DFT results

Compound; System; Method; Remark; Result
an O vacancy with added S near the interface of amorphous SiO2 on amorphous InGaZnO4 (model 2); 0.5 Å into the amorphous InGaZnO4 from interface 2; HISS; "one site in one model; the defect moves or rebonds away from this site; a lower structure may be missing; not checked against measurements"; "binding energy (positive if bound) relative to a free S atom (Fermi level at the VBM of amorphous InGaZnO4) -1.89 eV; binding energy (positive if bound) relative to a free S atom (Fermi level at mid-gap of amorphous InGaZnO4) 0.61 eV; binding energy (positive if bound) relative to a free S atom (Fermi level at the CBM of amorphous InGaZnO4) 4.16 eV"
an O vacancy with added S near the interface of amorphous HfO2 on amorphous In3GaZn2O8; 0.5 Å into the amorphous In3GaZn2O8 from interface 1; DFT-HSE06; "one site in one model; not checked against measurements"; "binding energy (positive if bound) relative to a free S atom (charge +1 before and after) 2.71 eV; binding energy (positive if bound) relative to a free S atom (charge 0 before and after) 3.42 eV; binding energy (positive if bound) relative to a free S atom (Fermi level at the CBM of amorphous In3GaZn2O8) 3.42 eV"